Relaxed structures from a DFT study of Si on As's site next to Si on As's site in GaAs (F-43m)

They can include metastable forms and reference structures, such as a clean host or a free molecule. Learned potentials proposed many of the starting structures, and made any amorphous part.

A periodic cell (As126Ga128Si2, charge -1, net moment 1 μB), relaxed in HSE06:
256
Lattice="-11.3671 11.3671 11.3671 11.3671 -11.3671 11.3671 11.3671 11.3671 -11.3671" pbc="T T T"
Ga 8.523 11.364 -8.524
As 7.106 7.096 -7.086
As 12.789 7.107 -7.107
As 9.95 9.949 -7.105
As 7.103 12.786 -7.103
Ga 8.528 8.521 -5.688
Ga 5.683 11.359 -5.684
As 12.787 4.263 -4.263
As 18.468 4.263 -4.263
As 4.278 7.098 -4.26
As 9.956 7.111 -4.262
As 7.106 9.942 -4.263
As 4.263 12.786 -4.265
As 7.125 4.28 -4.246
Ga 17.049 2.841 -2.841
Ga 8.539 5.683 -2.843
Ga 14.207 5.684 -2.842
Ga 5.679 8.52 -2.842
Ga 11.372 8.528 -2.843
Ga 2.842 11.364 -2.844
Ga 8.524 11.364 -2.844
Ga 5.682 14.209 -2.845
As 7.106 1.439 -1.429
As 12.789 1.418 -1.418
As 18.469 1.419 -1.419
As 4.278 4.266 -1.428
As 9.956 4.264 -1.414
As 15.628 4.261 -1.421
As 7.109 7.104 -1.422
As 12.79 7.106 -1.419
As 4.263 9.947 -1.42
As 9.946 9.946 -1.422
As 1.425 12.789 -1.426
As 7.1 12.787 -1.424
As 4.262 15.633 -1.425
Ga 17.051 -0.006 0.005
Ga 8.528 2.838 -0.004
Ga 14.209 2.839 0.003
Ga 19.887 2.844 0.004
Ga 2.846 2.851 -0.019
Ga -0.001 5.686 -0.001
Ga 5.68 5.684 -0.005
Ga 11.372 5.682 0.003
Ga 17.046 5.684 0.001
Ga 2.84 8.523 -0.003
Ga 8.523 8.523 -0.003
Ga 0.005 11.369 -0.003
Ga 5.679 11.367 -0.001
Ga 11.366 11.365 0.001
Ga 2.842 14.212 -0.003
Ga 8.52 14.207 -0.004
Ga 0.001 17.056 -0.003
As 1.422 -1.415 1.414
As 12.789 -1.428 1.426
As 4.263 1.425 1.41
As 9.95 1.42 1.423
As 15.629 1.418 1.424
As 21.308 1.421 1.423
As 1.422 4.262 1.416
As 7.106 4.263 1.417
As 12.792 4.262 1.425
As 18.467 4.264 1.424
As -1.421 7.105 1.422
As 4.263 7.106 1.421
As 9.946 7.104 1.42
As 1.423 9.945 1.419
As 7.099 9.944 1.418
As -1.411 12.787 1.414
As 4.261 12.79 1.421
As 9.935 12.784 1.416
As 1.422 15.633 1.418
As -1.421 18.471 1.421
Ga 5.684 -2.837 2.836
Ga 11.365 -2.846 2.85
Ga 2.845 0.006 2.833
Ga 8.523 0.001 2.838
Ga 14.212 -0.008 2.848
Ga 0 2.844 2.839
Ga 5.683 2.841 2.834
Ga 11.37 2.84 2.844
Ga 17.049 2.841 2.845
Ga -2.843 5.686 2.844
Ga 2.842 5.681 2.838
Ga 8.524 5.681 2.839
Ga 14.209 5.687 2.844
Ga 0.005 8.522 2.843
Ga 5.679 8.525 2.841
Ga 11.366 8.526 2.839
Ga -2.828 11.368 2.842
Ga 2.84 11.367 2.842
Ga 8.518 11.364 2.838
Ga -0.003 14.213 2.842
Ga 5.682 14.21 2.841
Ga 2.841 17.058 2.835
Ga 0.001 19.895 2.836
As -4.242 12.771 4.245
As 7.102 -4.26 4.26
As 4.262 -1.417 4.259
As 9.941 -1.419 4.263
As 15.63 -1.432 4.266
As 1.423 1.423 4.26
As 7.103 1.423 4.261
As 12.79 1.418 4.265
As -1.42 4.263 4.263
As 4.263 4.261 4.26
As 9.947 4.263 4.263
As 15.63 4.265 4.265
As -4.261 7.108 4.262
As 1.425 7.1 4.263
As 7.1 7.101 4.261
As 12.789 7.109 4.264
As -1.411 9.94 4.261
As 4.261 9.946 4.264
As 9.935 9.941 4.258
As 1.42 12.788 4.262
As 7.101 12.788 4.263
As -1.423 15.629 4.263
As 4.261 15.633 4.26
Ga 5.682 -5.683 5.682
Ga 11.36 -5.678 5.693
Ga 14.213 -2.861 5.693
Ga 2.842 -2.839 5.681
Ga 8.52 -2.838 5.685
Ga 0.003 0.003 5.681
Ga 5.682 0.003 5.683
Ga 11.368 -0.003 5.686
Ga -2.842 2.842 5.683
Ga 2.843 2.842 5.683
Ga 8.525 2.842 5.683
Ga 14.21 2.842 5.683
Ga -5.684 5.692 5.684
Ga 0.003 5.681 5.686
Ga 5.682 5.681 5.684
Ga 11.368 5.687 5.681
Ga -2.839 8.529 5.687
Ga 2.842 8.522 5.686
Ga 8.52 8.522 5.682
Ga -0.003 11.368 5.687
Ga 5.682 11.366 5.685
Ga 11.36 11.361 5.674
Ga -2.86 14.209 5.683
Ga 2.839 14.209 5.683
Ga -0.003 17.05 5.68
As 4.261 -4.262 7.103
As 9.935 -4.257 7.108
As 1.425 -1.416 7.104
As 7.1 -1.417 7.106
As 12.789 -1.425 7.103
As -1.42 1.421 7.104
As 4.263 1.423 7.107
As 9.947 1.421 7.104
As -4.264 4.265 7.103
As 1.423 4.261 7.107
As 7.103 4.261 7.106
As 12.79 4.266 7.102
As -1.417 7.102 7.105
As 4.262 7.101 7.108
As 9.941 7.103 7.104
As 1.422 9.944 7.107
As 7.102 9.944 7.106
As -4.261 9.955 7.086
Si -7.075 12.816 7.076
As -1.423 12.789 7.104
As 4.261 12.785 7.107
Ga 11.36 -8.516 8.531
Ga 8.518 -5.68 8.529
Ga 14.213 -5.69 8.519
Ga 5.679 -2.841 8.525
Ga 11.366 -2.842 8.527
Ga 2.842 0.002 8.529
Ga 8.524 0.003 8.528
Ga 0 2.84 8.528
Ga 5.683 2.842 8.533
Ga 11.37 2.844 8.523
Ga -2.844 5.687 8.524
Ga 2.845 5.678 8.534
Ga 8.523 5.682 8.529
Ga 14.212 5.692 8.519
Ga -5.682 8.549 8.515
Ga 0.001 8.523 8.53
Ga 5.684 8.521 8.531
Ga 11.365 8.53 8.517
Ga -2.852 11.369 8.523
Ga 2.841 11.36 8.532
Ga 8.524 11.369 8.523
Ga -5.711 14.19 8.47
Ga -0.003 14.205 8.525
As 7.099 -4.26 9.948
As 12.788 -4.266 9.943
As 4.263 -1.422 9.946
As 9.946 -1.42 9.946
As -1.426 4.262 9.944
As 9.95 4.264 9.944
As -4.266 7.112 9.941
As 12.789 7.112 9.94
As -1.421 9.947 9.945
As 9.945 9.948 9.945
As -7.116 9.979 9.914
As 9.935 -7.1 9.951
As 1.422 1.422 9.95
As 7.106 1.421 9.95
As 4.263 4.259 9.957
As 1.422 7.099 9.953
As 7.101 7.099 9.954
As 4.262 9.936 9.957
Ga -8.521 8.546 11.347
Ga -5.682 11.377 11.344
Ga 11.365 -11.359 11.363
Ga 2.84 -2.839 11.37
Ga 8.523 -2.839 11.37
Ga 5.679 0 11.372
Ga 2.846 2.832 11.386
Ga 8.528 2.846 11.371
Ga -5.684 5.689 11.362
Ga -0.002 5.675 11.371
Ga 5.686 5.674 11.39
Ga -2.843 8.526 11.366
Ga 2.846 8.505 11.387
Ga 8.525 8.525 11.368
Ga 0.001 11.362 11.37
As 4.263 -4.263 12.787
As 1.421 -1.418 12.791
As 7.109 -1.42 12.789
As 4.278 1.418 12.795
As 7.106 4.244 12.796
As -4.265 4.265 12.786
As 1.416 4.26 12.794
As -7.105 7.115 12.777
As -1.422 7.103 12.789
As 4.251 7.072 12.82
As 7.101 9.938 12.793
As -4.266 9.952 12.78
Ga 5.679 -2.837 14.208
Ga 2.845 0.006 14.215
Ga -0.007 2.832 14.203
Ga -2.843 5.682 14.211
Ga 8.515 5.682 14.211
Ga 5.686 8.502 14.219
Ga 5.656 2.861 14.264
Ga 2.848 5.61 14.283
As 4.278 -1.414 15.626
As 1.412 1.423 15.632
As -1.421 4.262 15.631
As 1.416 7.099 15.632
Si 4.292 4.235 15.658
Ga 2.846 -2.823 17.041
Ga 5.656 5.629 17.031
Ga 5.656 0.055 17.069
Ga -2.842 2.842 17.051
Ga 2.842 2.842 17.05
As 4.263 -4.251 18.468
As 1.416 -1.415 18.469
As -1.421 1.422 18.47
As 1.411 4.26 18.469
Ga 2.847 0.074 19.818
As 1.416 1.424 21.307

A periodic cell (As126Ga128Si2, charge -2), relaxed in HSE06:
256
Lattice="-11.3671 11.3671 11.3671 11.3671 -11.3671 11.3671 11.3671 11.3671 -11.3671" pbc="T T T"
As 9.943 12.789 -9.943
As 7.099 7.099 -7.09
As 12.785 7.104 -7.105
As 9.949 9.95 -7.105
As 7.101 12.786 -7.103
Ga 8.522 8.52 -5.695
As 7.1 4.274 -4.251
As 12.782 4.262 -4.264
As 4.276 7.094 -4.265
As 9.946 7.108 -4.263
As 15.629 7.103 -4.265
As 7.103 9.941 -4.263
As 4.262 12.786 -4.264
Ga 8.52 5.673 -2.853
Ga 17.055 2.843 -2.844
Ga 14.205 5.682 -2.844
Ga 5.672 8.516 -2.846
Ga 11.365 8.524 -2.847
Ga 8.522 11.363 -2.846
Ga 5.682 14.209 -2.843
Ga 2.845 17.061 -2.845
As 7.1 1.436 -1.427
As 12.785 1.421 -1.422
As 18.475 1.422 -1.422
As 4.276 4.261 -1.432
As 9.946 4.262 -1.418
As 15.629 4.261 -1.423
As 1.423 7.102 -1.424
As 7.104 7.102 -1.424
As 12.787 7.104 -1.422
As 4.262 9.947 -1.418
As 9.945 9.945 -1.422
As 1.422 12.789 -1.423
As 7.102 12.787 -1.423
As 4.263 15.633 -1.422
As 1.421 18.475 -1.421
Ga 0.004 0.012 -0.005
Ga 17.055 -0.001 -0.001
Ga 2.843 2.846 -0.025
Ga 8.522 2.831 -0.005
Ga 14.208 2.839 0
Ga -0.001 5.687 -0.002
Ga 5.672 5.679 -0.01
Ga 11.365 5.679 -0.002
Ga 2.837 8.524 -0.002
Ga 8.52 8.52 -0.006
Ga 14.204 8.527 0.001
Ga -0.002 11.372 0.001
Ga 5.68 11.367 0
Ga 11.367 11.365 0.001
Ga 2.841 14.212 0
Ga 8.527 14.205 -0.001
As 7.104 -1.419 1.419
As 18.471 -1.422 1.422
As 4.263 1.422 1.409
As 9.949 1.421 1.424
As 15.63 1.419 1.421
As 1.423 4.262 1.416
As 7.103 4.263 1.415
As 12.789 4.262 1.422
As -1.422 7.106 1.422
As 4.262 7.107 1.422
As 9.945 7.103 1.419
As 1.42 9.947 1.421
As 7.104 9.946 1.42
As 4.262 12.79 1.423
As 1.418 15.63 1.422
As -1.423 18.471 1.421
As 4.263 18.466 1.426
Ga 5.688 -2.843 2.841
Ga 2.845 0.004 2.832
Ga 8.524 -0.001 2.841
Ga 14.212 -0.009 2.845
Ga 19.891 0 2.841
Ga 0.001 2.846 2.838
Ga 5.68 2.84 2.832
Ga 11.369 2.838 2.844
Ga 17.049 2.842 2.843
Ga -2.845 5.689 2.845
Ga 2.84 5.683 2.838
Ga 8.522 5.68 2.837
Ga 14.207 5.688 2.842
Ga -0.002 8.527 2.846
Ga 5.68 8.526 2.841
Ga 11.367 8.527 2.839
Ga 2.838 11.37 2.844
Ga 8.53 11.365 2.839
Ga -0.01 14.214 2.844
Ga 5.688 14.209 2.843
Ga 2.842 17.049 2.844
Ga 0 19.895 2.836
Ga 11.372 -2.846 2.853
Ga -2.846 11.378 2.852
As 7.108 -4.263 4.263
As 4.263 -1.42 4.26
As 9.943 -1.417 4.263
As 15.63 -1.432 4.263
As 1.424 1.423 4.259
As 7.101 1.423 4.26
As 12.791 1.418 4.264
As -1.421 4.263 4.263
As 4.263 4.262 4.26
As 9.946 4.263 4.262
As 15.63 4.266 4.263
As -4.264 7.11 4.263
As 1.422 7.103 4.264
As 7.102 7.103 4.261
As 12.79 7.109 4.263
As -1.421 9.944 4.263
As 4.262 9.949 4.265
As 9.946 9.945 4.264
As 1.415 12.789 4.263
As 7.11 12.789 4.263
As -1.433 15.629 4.264
As 4.263 15.628 4.265
Ga 5.688 -5.685 5.684
Ga 11.388 -5.684 5.694
Ga 14.21 -2.866 5.688
Ga 2.841 -2.842 5.68
Ga 8.527 -2.84 5.688
Ga 0.002 0.002 5.679
Ga 5.682 0.002 5.684
Ga 11.368 -0.004 5.687
Ga 17.047 -0.009 5.682
Ga -2.844 2.842 5.683
Ga 2.843 2.842 5.683
Ga 8.523 2.842 5.683
Ga 14.21 2.842 5.683
Ga -5.687 5.693 5.685
Ga 0.002 5.682 5.687
Ga 5.682 5.682 5.683
Ga 11.368 5.688 5.68
Ga -2.845 8.531 5.695
Ga 2.841 8.526 5.687
Ga 8.526 8.525 5.679
Ga -5.729 11.433 5.73
Ga -0.011 11.37 5.688
Ga 5.688 11.369 5.683
Ga -2.876 14.209 5.683
Ga 2.838 14.209 5.683
Ga -0.011 17.048 5.678
As 7.11 -7.105 7.103
As 9.946 -4.261 7.103
As 1.422 -1.419 7.103
As 7.102 -1.419 7.105
As 12.79 -1.425 7.103
As -1.421 1.421 7.104
As 4.263 1.422 7.107
As 9.946 1.422 7.105
As -4.266 4.265 7.102
As 1.424 4.261 7.107
As 7.101 4.261 7.106
As 12.791 4.266 7.102
As -7.104 7.116 7.103
As -1.418 7.102 7.105
As 4.263 7.104 7.107
As 9.943 7.102 7.104
As 1.418 9.948 7.105
As 7.108 9.948 7.104
As -4.268 9.952 7.089
As -1.433 12.79 7.103
As 4.263 12.791 7.102
Ga 11.388 -8.514 8.524
Ga 8.53 -5.681 8.527
Ga 14.208 -5.696 8.512
Ga 5.68 -2.842 8.526
Ga 11.367 -2.843 8.528
Ga 2.84 0.001 8.529
Ga 8.522 0.004 8.53
Ga 14.207 -0.003 8.525
Ga 0.001 2.839 8.529
Ga 5.68 2.844 8.535
Ga 11.369 2.846 8.523
Ga -2.843 5.684 8.526
Ga 2.845 5.681 8.535
Ga 8.524 5.685 8.525
Ga -5.68 8.544 8.527
Ga 0 8.523 8.53
Ga 5.688 8.527 8.526
Ga 11.372 8.53 8.514
Ga -8.472 11.413 8.48
Ga -2.859 11.365 8.527
Ga 2.842 11.37 8.523
Ga 8.537 11.373 8.52
Ga -5.729 14.162 8.46
Ga -0.01 14.204 8.522
As 9.946 -7.105 9.947
As 7.104 -4.262 9.946
As 4.262 -1.423 9.945
As 9.945 -1.419 9.947
As -1.424 4.263 9.943
As 9.949 4.263 9.943
As -4.263 7.107 9.945
As 1.421 7.105 9.949
As 7.104 7.104 9.948
As -7.118 9.945 9.948
As -1.423 9.947 9.946
As 9.95 9.948 9.945
As 4.263 9.952 9.94
As 1.423 1.422 9.951
As 7.103 1.421 9.951
As 4.263 4.262 9.958
Ga -5.68 11.366 11.348
Ga 8.527 -8.52 11.368
Ga 5.68 -5.683 11.366
Ga 8.52 -2.836 11.372
Ga 5.672 0.005 11.376
Ga 2.843 2.838 11.391
Ga 8.522 2.854 11.372
Ga -5.679 5.685 11.368
Ga 0.005 5.672 11.372
Ga 5.688 5.686 11.386
Ga 11.367 5.689 11.364
Ga -8.514 8.526 11.367
Ga -2.839 8.523 11.37
Ga 2.853 8.525 11.367
Ga 8.529 8.529 11.364
Ga 0 11.362 11.369
As 7.102 -7.103 12.79
As 4.262 -4.263 12.785
As 1.423 -1.418 12.791
As 7.104 -1.418 12.791
As -1.421 1.422 12.786
As 4.276 1.423 12.798
As 9.946 1.422 12.785
As 7.099 4.248 12.794
As -4.259 4.263 12.789
As 1.423 4.276 12.792
As -1.417 7.104 12.789
As 4.249 7.107 12.786
As -9.946 9.946 12.785
As 1.421 9.943 12.788
Ga 5.672 -2.832 14.213
Ga 2.84 0.013 14.222
Ga 0.021 2.831 14.209
Ga -2.83 5.678 14.214
Ga 8.508 5.686 14.207
Ga 5.687 8.507 14.207
Ga 5.638 2.889 14.274
Ga 2.895 5.639 14.254
As 4.276 -1.41 15.631
As 1.428 1.436 15.644
As 7.1 1.41 15.618
As -1.407 4.263 15.63
Si 4.24 4.256 15.636
As 1.423 7.101 15.616
Ga 2.843 -2.817 17.046
Ga 0.021 0.001 17.04
Ga 5.638 5.618 17.003
Ga -2.825 2.842 17.05
Ga 2.933 2.842 17.051
As 1.423 -1.416 18.484
As -1.408 1.422 18.471
Si 4.24 1.428 18.465
As 1.428 4.248 18.457
As 1.423 1.408 21.309

A periodic cell (As126Ga128Si2, charge -2), relaxed in DD-r2SCAN (8.6% exact exchange):
256
Lattice="-11.3151 11.3151 11.3151 11.3151 -11.3151 11.3151 11.3151 11.3151 -11.3151" pbc="T T T"
As 9.897 12.73 -9.897
As 7.067 7.066 -7.057
As 12.727 7.071 -7.072
As 9.903 9.904 -7.072
As 7.068 12.728 -7.07
Ga 8.483 8.481 -5.669
As 12.724 4.242 -4.244
As 7.067 4.254 -4.232
As 4.257 7.061 -4.245
As 9.9 7.075 -4.243
As 15.557 7.07 -4.245
As 7.07 9.895 -4.243
As 4.243 12.727 -4.244
Ga 16.976 2.829 -2.83
Ga 8.481 5.647 -2.839
Ga 14.139 5.655 -2.831
Ga 5.646 8.477 -2.833
Ga 11.313 8.485 -2.833
Ga 2.827 11.311 -2.829
Ga 8.482 11.31 -2.832
Ga 5.655 14.144 -2.83
Ga 2.832 16.982 -2.832
As 7.067 1.429 -1.42
As 12.727 1.414 -1.415
As 18.39 1.415 -1.415
As 4.257 4.241 -1.425
As 9.9 4.243 -1.411
As 15.557 4.241 -1.416
As 1.416 7.069 -1.417
As 7.071 7.069 -1.417
As 12.728 7.071 -1.415
As 4.243 9.902 -1.412
As 9.899 9.899 -1.415
As 1.415 12.731 -1.416
As 7.069 12.728 -1.416
As 4.243 15.561 -1.415
As 1.414 18.39 -1.414
Ga 0.004 0.011 -0.004
Ga 16.977 -0.001 -0.001
Ga 2.829 2.833 -0.024
Ga 8.483 2.817 -0.005
Ga 14.142 2.826 0
Ga -0.001 5.66 -0.001
Ga 5.646 5.653 -0.009
Ga 11.313 5.653 -0.001
Ga 16.969 5.658 0
Ga 2.824 8.485 -0.002
Ga 8.481 8.481 -0.005
Ga 14.139 8.488 0.002
Ga -0.002 11.32 0.002
Ga 5.654 11.315 0.001
Ga 11.314 11.312 0.002
Ga 2.827 14.147 0
Ga 8.487 14.14 -0.001
As 7.071 -1.413 1.413
As 18.386 -1.416 1.416
As 4.243 1.415 1.403
As 9.903 1.414 1.418
As 15.558 1.412 1.415
As 1.416 4.242 1.41
As 7.07 4.243 1.409
As 12.73 4.242 1.416
As -1.416 7.073 1.416
As 4.243 7.074 1.415
As 9.899 7.071 1.413
As 1.413 9.901 1.415
As 7.071 9.9 1.414
As 4.242 12.732 1.417
As 1.412 15.559 1.416
As -1.416 18.387 1.415
As 4.244 18.381 1.42
Ga 5.662 -2.83 2.828
Ga 11.319 -2.833 2.84
Ga 2.832 0.003 2.819
Ga 8.485 -0.001 2.829
Ga 14.147 -0.01 2.832
Ga 19.799 0 2.828
Ga 0.001 2.832 2.825
Ga 5.654 2.827 2.819
Ga 11.316 2.825 2.831
Ga 16.971 2.829 2.83
Ga -2.833 5.662 2.833
Ga 2.827 5.657 2.825
Ga 8.482 5.654 2.824
Ga 14.142 5.661 2.829
Ga -0.002 8.488 2.834
Ga 5.654 8.487 2.828
Ga 11.314 8.488 2.826
Ga -2.834 11.326 2.84
Ga 2.824 11.317 2.831
Ga 8.49 11.313 2.827
Ga -0.011 14.149 2.832
Ga 5.661 14.144 2.831
Ga 2.828 16.97 2.831
Ga 0 19.804 2.824
As 7.075 -4.244 4.244
As 4.243 -1.414 4.241
As 9.897 -1.411 4.244
As 15.558 -1.426 4.244
As 1.417 1.416 4.24
As 7.068 1.416 4.241
As 12.732 1.411 4.245
As -1.415 4.244 4.244
As 4.243 4.242 4.241
As 9.9 4.243 4.243
As 15.558 4.246 4.244
As -4.245 7.077 4.244
As 1.415 7.07 4.244
As 7.069 7.07 4.242
As 12.731 7.077 4.244
As -1.415 9.898 4.244
As 4.242 9.903 4.246
As 9.9 9.899 4.244
As 1.409 12.73 4.244
As 7.077 12.731 4.244
As -1.427 15.557 4.245
As 4.243 15.556 4.246
Ga 5.661 -5.659 5.658
Ga 11.335 -5.658 5.668
Ga 14.144 -2.853 5.662
Ga 2.827 -2.829 5.655
Ga 8.487 -2.828 5.662
Ga 0.002 0.002 5.654
Ga 5.655 0.002 5.658
Ga 11.316 -0.004 5.661
Ga 16.969 -0.01 5.656
Ga -2.831 2.829 5.658
Ga 2.83 2.829 5.658
Ga 8.484 2.829 5.658
Ga 14.145 2.829 5.658
Ga -5.661 5.667 5.659
Ga 0.002 5.656 5.662
Ga 5.655 5.656 5.658
Ga 11.316 5.662 5.654
Ga -2.832 8.491 5.669
Ga 2.828 8.487 5.661
Ga 8.487 8.485 5.653
Ga -0.011 11.318 5.663
Ga 5.661 11.317 5.657
Ga -5.703 11.38 5.705
Ga -2.863 14.144 5.658
Ga 2.825 14.144 5.658
Ga -0.011 16.97 5.653
As 7.077 -7.073 7.071
As 9.9 -4.242 7.071
As 1.415 -1.413 7.071
As 7.069 -1.412 7.073
As 12.731 -1.419 7.071
As -1.415 1.414 7.072
As 4.243 1.415 7.075
As 9.9 1.415 7.073
As -4.247 4.245 7.07
As 1.417 4.241 7.075
As 7.069 4.241 7.074
As 12.732 4.246 7.07
As -7.072 7.084 7.071
As -1.412 7.069 7.073
As 4.243 7.071 7.075
As 9.897 7.069 7.072
As -4.248 9.906 7.057
As 1.412 9.902 7.073
As 7.075 9.902 7.072
As -1.427 12.731 7.071
As 4.243 12.732 7.07
Ga -8.434 11.36 8.441
Ga -5.703 14.097 8.422
Ga 11.335 -8.476 8.486
Ga 8.49 -5.655 8.489
Ga 14.142 -5.671 8.473
Ga 5.654 -2.829 8.487
Ga 11.314 -2.83 8.489
Ga 2.827 0.001 8.49
Ga 8.482 0.004 8.491
Ga 0.001 2.825 8.491
Ga 5.654 2.831 8.496
Ga 11.317 2.833 8.484
Ga -2.831 5.658 8.487
Ga 2.832 5.654 8.496
Ga 8.484 5.659 8.487
Ga -5.654 8.505 8.488
Ga 0 8.484 8.492
Ga 5.662 8.488 8.487
Ga 11.319 8.491 8.475
Ga -2.846 11.313 8.488
Ga 2.829 11.317 8.484
Ga 8.497 11.321 8.481
Ga -0.011 14.139 8.484
As 9.9 -7.073 9.902
As 7.071 -4.243 9.901
As 4.243 -1.417 9.9
As 9.899 -1.413 9.902
As 1.416 1.415 9.906
As 7.07 1.415 9.906
As -1.418 4.243 9.898
As 4.243 4.242 9.913
As 9.903 4.244 9.898
As -4.244 7.074 9.9
As 1.414 7.072 9.904
As 7.071 7.071 9.903
As -7.085 9.899 9.903
As -1.416 9.901 9.9
As 4.244 9.907 9.895
As 9.904 9.902 9.9
Ga 8.487 -8.482 11.316
Ga 8.481 -2.823 11.321
Ga 5.646 0.004 11.325
Ga 2.829 2.824 11.34
Ga 8.483 2.84 11.32
Ga 0.004 5.646 11.32
Ga -5.653 5.658 11.316
Ga 5.661 5.659 11.334
Ga 11.315 5.663 11.313
Ga -8.476 8.487 11.315
Ga -2.826 8.483 11.318
Ga 2.839 8.486 11.315
Ga 8.489 8.49 11.312
Ga -5.654 11.313 11.297
Ga 0 11.31 11.318
As 7.069 -7.071 12.731
As 4.243 -4.244 12.727
As 1.416 -1.411 12.733
As 7.071 -1.411 12.732
As -1.415 1.415 12.728
As 4.257 1.416 12.74
As 9.9 1.415 12.727
As -4.24 4.243 12.731
As 7.067 4.228 12.735
As 1.416 4.256 12.734
As -1.411 7.071 12.731
As 4.23 7.074 12.728
As -9.901 9.901 12.727
As 1.414 9.898 12.73
Ga 5.646 -2.819 14.148
Ga 0.02 2.818 14.145
Ga -2.818 5.652 14.15
Ga 8.469 5.66 14.142
Ga 5.661 8.468 14.142
Ga 2.827 0.013 14.157
Ga 5.612 2.876 14.209
Ga 2.881 5.612 14.189
As 7.067 1.403 15.547
As 1.416 7.068 15.545
As 4.257 -1.404 15.56
As 1.422 1.429 15.573
As -1.401 4.243 15.559
Si 4.22 4.237 15.565
Ga 5.612 5.592 16.926
Ga 2.829 -2.804 16.968
Ga 0.02 0.001 16.962
Ga -2.813 2.829 16.973
Ga 2.92 2.829 16.973
As 1.416 -1.41 18.4
As -1.401 1.415 18.387
Si 4.22 1.421 18.381
As 1.422 4.229 18.373
As 1.416 1.401 21.212
